Q: What does WC give for K2PbGeO4 in C2?
A: The direction-averaged hole mass m$_h$ (harmonic mean) is 3.970 m₀.

Task: estimate the DFT (PBE) result for gallium(II) chloride in Pnna (+3% biaxial strain in the (001) plane) (remark: doubtful).
Answer: direction-averaged hole mass m$_h$ (harmonic mean) 1.800 m₀

Task: estimate the TPSS result for Al2LuO6Y in P-3m1.
Answer: direction-averaged hole mass m$_h$ (harmonic mean) 1.173 m₀

Task: estimate the AM05 result for In$_2$Ga$_2$AlN$_5$ in C222$_1$.
Answer: direction-averaged hole mass m$_h$ (harmonic mean) 0.282 m₀

Task: estimate the PW91 result for Sc$_5$In$_2$N$_7$ in C2/m (-1.5% biaxial strain in the (001) plane) (remark: doubtful).
Answer: direction-averaged hole mass m$_h$ (harmonic mean) 0.480 m₀

Task: estimate the DFT (PBEsol) result for CaCdAsI in Pmm2 (remark: doubtful).
Answer: direction-averaged hole mass m$_h$ (harmonic mean) 1.830 m₀

Q: What does DFT-LDA give for SnGeSe$_2$ in Pmc2$_1$ (-0.75% biaxial strain in the (001) plane)?
A: The direction-averaged hole mass m$_h$ (harmonic mean) is 0.322 m₀.

Q: What does rev-vdW-DF2 give for W$_4$S$_3$Se$_4$Te in Cm (-0.8% uniaxial strain along [010])?
A: The direction-averaged hole mass m$_h$ (harmonic mean) is 0.960 m₀, the strain energy per atom is 0.829 meV atom⁻¹ and the applied uniaxial stress (σ > 0 for tension) is -1.575 GPa.